Simulation summary

According to PBEsol, trigonal BN2Sc (P3m1) (remark: doubtful: the cell is unstable against strain in DFT) has a C11 of -222.5 GPa, a C12 of 535.8 GPa, a C13 of 150.2 GPa, a C33 of 415.5 GPa and a C44 of -124.7 GPa.